SnRb2O2 in P2_12_12_1; r²SCAN; C11 47.8 GPa; C12 11.2 GPa; C13 5.0 GPa; C22 41.9 GPa; C23 8.9 GPa; C33 37.7 GPa
Ni2CuAsO6 in R3; r²SCAN+U and HSE06; C11 344 GPa; C12 151 GPa; C13 125 GPa; C33 296 GPa; C44 83.5 GPa; C14 12.5 GPa
GaCuTeS in I2_12_12_1; r²SCAN; C44 42.3 GPa; C55 40.1 GPa; C66 45.7 GPa
CrAl3S6 in R3; r²SCAN and HSE06; C15 -2.2 GPa
tetragonal spinel manganese orthotitanate; r²SCAN+U and HSE06; C11 243 GPa; C12 101 GPa; C13 131 GPa; C33 192 GPa; C44 73.9 GPa; C66 37.6 GPa
InMnLa3S7 in P6_3; r²SCAN and HSE06; C11 99.9 GPa; C12 32.7 GPa; C13 40.9 GPa; C33 64.3 GPa; C44 31.3 GPa
TiZn2ON2 in Cmc2_1; r²SCAN; C11 185 GPa; C12 82.8 GPa; C13 91.4 GPa; C22 196 GPa; C23 111 GPa; C33 258 GPa
magnesium tantalate (MgTa2O6) in Pmn2_1; r²SCAN; C11 409 GPa; C12 50.4 GPa; C13 54.8 GPa; C22 289 GPa; C23 97.1 GPa; C33 224 GPa